InAlO3 in R-3c; DFT-r2SCAN; electron effective mass 0.29 m_e